Simulation summary

crystal & symmetry & system & method & remark & result & experimental value \\
\hline
VCu₇ & Fm-3m & - & HISS & - & electronic DOS in a window of about ±0.2 eV centered on the Fermi energy 0.262 states/eV per atom; DOS spin polarization near EF -21.06 %; maximum atom-resolved spin moment 2.498 μB & - \\
IrTeBr & P3m1 & - & HSE06 & doubtful: it includes the strain energy of another functional's geometry & E_form -0.4 eV/atom & - \\
Os₂Fe₄GaSn & Amm2 & +2.4% biaxial strain in the (010) plane, other dimensions held & PBEsol & - & net magnetic moment μ 1.3 μB per atom & - \\
Mg₃TeSe₂ & Immm & +2% biaxial strain in the (010) plane & HSE06 & - & distance from selenium to the furthest atom in its first coordination sphere 2.865 Å; εzz (z normal to the (010) plane) -1.154 % & - \\
Co₂NiIr₂Al₅ & P-1 & - & r2SCAN & - & volume per atom 12 Å3/atom & - \\
Pd₂Pt₂Si & Cmmm & on the lattice of Ni2Pd2Si & r2SCAN & - & avg. NN distance rNN 2.315 Å; mean distance d_avg of the 11 nearest atoms from the Pt site 2.626 Å & - \\
Be₂AsN₃ & Cmc2₁ & on the lattice of Be2PN3 & HSE06 & - & theoretical Eg 5.5 eV & - \\
NiO & I4/mmm & spins up-up-down & MS-PBEl & - & maximum atom-resolved spin moment 1.618 μB & NiO (Fm-3m): ordered moment = 1.8 μB (for Ni, neutron diffraction) \\